First-principles data

PET-OMAD-S (machine-learned potential) gives BaMgIn3 [I4mm] a bulk modulus B0 of 35 GPa. PET-MAD-S 1.6+D3(BJ) (machine-learned potential) gives Ba2SrCaS4 [P2/m] a bulk modulus B0 of 52 GPa. DFT-PBEsol predicts that KInS [P2_1/m] has a bulk modulus B0 of 17 GPa. DFT-PBEsol predicts that Cd2Be2S3Se [Pmm2] has a bulk modulus B0 of 73 GPa. DFT (r2SCAN) predicts that KNaLi2Be4Sb4 [C2/m] has a bulk modulus B0 of 36 GPa. MACE-MPA-0 (machine-learned potential) gives RuNi3Al4 [P4/mmm] a bulk modulus B0 of 174 GPa. PET-OMat-S (machine-learned potential) predicts that Ga2B2N2SbAs [Cm] has a bulk modulus B0 of 111 GPa. PET-OMat-S (machine-learned potential) predicts that CaLaCu2As2 [P-3m1] has a bulk modulus B0 of 72 GPa. DFT (r2SCAN) gives CuAl5 [C2/m] a bulk modulus B0 of 102 GPa. DFT-PBEsol predicts that BiSbNb2O8 [P-1] has a bulk modulus B0 of 74 GPa. AFQMC gives cubic BAs (under 12 GPa pressure) a bulk modulus B0 of 191 GPa. In experiments on BAs (cubic, F-43m) at ambient pressure, the bulk modulus is 142 GPa (single crystal). PET-OMat-S (machine-learned potential) gives CoPt5Fe2 [I4/mmm] a bulk modulus B0 of 180 GPa. DFT-PBEsol gives MgZnSn2As4 [Pc] a bulk modulus B0 of 55 GPa. PET-OMat-S (machine-learned potential) predicts that Sr2Mg2Au2Si3Ge [C2] has a bulk modulus B0 of 65 GPa. SevenNet-0+D3(BJ) (machine-learned potential) gives Ca3AlO4F [I4/mcm] a bulk modulus B0 of 105 GPa. DFT-PBEsol gives TiTa3C2P2 [P3m1] a bulk modulus B0 of 243 GPa. SevenNet-l3i5 (machine-learned potential) predicts that Cu4Pt [C2/m] has a bulk modulus B0 of 167 GPa. DFT-PBEsol predicts that RuPtAgAl3 [Amm2] has a bulk modulus B0 of 155 GPa. DFT-PBEsol gives Ca2AsI [R-3m] a bulk modulus B0 of 34 GPa. DFT-PBEsol predicts that Sc2O2ClBr [P4mm] has a bulk modulus B0 of 33 GPa. HSE12s predicts that LuNi4Ga [F-43m] has a bulk modulus B0 of 152 GPa. DFT-PBEsol predicts that Mg4TeS3 [P-43m] has a bulk modulus B0 of 51 GPa. PET-MAD-S 1.6 (machine-learned potential) gives AgZn2AlSeS3 [Cm] a bulk modulus B0 of 66 GPa. PET-MAD-S 1.6 (machine-learned potential) predicts that VNbCSn [P-6m2] has a bulk modulus B0 of 137 GPa. PET-OMat-S (machine-learned potential) predicts that Cu5Ge [R32] has a bulk modulus B0 of 127 GPa. SevenNet-0 (machine-learned potential) gives CaMgLuWO6 [Cm] a bulk modulus B0 of 148 GPa. MACE-MPA-0 (machine-learned potential) predicts that Sr3ZnAl3Si2 [P-62m] has a bulk modulus B0 of 49 GPa. MACE-MPA-0 (machine-learned potential) gives VCu3 [Fm-3m] a bulk modulus B0 of 136 GPa. DFT-PBEsol gives Cu2AlBSe4 [I-4] a bulk modulus B0 of 86 GPa. DFT-PBEsol predicts that Ti10PbSi [C2/m] (remark: doubtful: it relaxed to a cell whose proportions differ from the given one's by over 8%) has a bulk modulus B0 of 121 GPa. DFT-PBEsol predicts that Sc2Se3 [C2/c] has a bulk modulus B0 of 55 GPa. GFN1-xTB (tight binding) predicts that GaAl4As5 [I-4] has a bulk modulus B0 of 65 GPa.